Formula & Symmetry & Theory & Direct-transition absorption coefficient α(589 nm) [per μm] & Maximum theoretical PV efficiency for a 0.5-micrometer-thick absorber (direct absorption only) [%] \\
\hline
NiMgYbH$_4$ & P2$_1$3, no. 198 & r2SCAN shifted to the HSE06 gap + spin-orbit coupling & 0.00 & 18.2 \\
Cs2BiPuO6 & Fm-3m & r2SCAN shifted to the HSE06 gap & 0.00 & 10.4 \\